DFT results

bare Cu(111) slab, surface Cu atom (bonded to 9 Cu, and to Ga of the adsorbate; level with the adsorbate-free surface's top heavy atom; one of 3 alike) beside intact adsorbed GaEt3, areal coverage of 1.14 per square nanometer by PBEsol ΔSCF on r2SCAN+rVV10 geometries (remark: its lab check passed, but had no case like this) -> Cu 2p3/2 BE (vs. E_F, one-point calibration to experiment) 932.63 eV, Cu 2p3/2 core-level shift with respect to the substrate line -0.18 eV